Calculated properties

Formula, Method, Remark, Result
"P-4m2 AlGaAs2(112) [zincblende (110)] on F-43m SiGe(110), fit 2", hybrid DFT (HSE06), not checked against measurements, valence offset (film less substrate) -0.60 eV; conduction offset (film less substrate) 0.14 eV
interface between Ag(001) and LaOBr(001) (matlockite structure), r²SCAN+rVV10 with HSE06 band edges, -, electron barrier 1.16 eV
interface between Pt(111) and TiO2-terminated SrTiO3(001) (cubic perovskite structure), r²SCAN+rVV10 with HSE06 band edges, -, electron barrier 0.88 eV
"crystalline ZrAlC2/ZrO2, interfacial oxygen 7 nm⁻²", DFT (r2SCAN), a learned potential made the glass, work function of the parted electrode 5.544 eV